Simulation summary

Formula  Space group  System  Method  Calculated band gap [eV]
monoclinic IrCoAg₂Te₄  #10  -  MS0  0.00
monoclinic Ag₅Pt₇  #12  -  r2SCAN  0.00
hexagonal Co₃FeY₂  #194  -  HISS  0.00
tetragonal Al₂InAs₂Sb  #119  (100) facet, film 6.3 angstroms in thickness  HSE06  0.62
PbGeSe3  P2/m  -  SCAN+rVV10  0.00
Ru2PtAl3  -  (101) film, about 11 Å thick ({310} on the underlying cubic axes), with Ge for the outermost Al  BEEF-vdW  0.00
cubic IrSc₂Mg  #225  (110) facet, film 11.7 angstroms in thickness  BLYP  0.00
monoclinic PtSn₄S₈Se₂  #8  freestanding sheet, 1L  HISS  2.33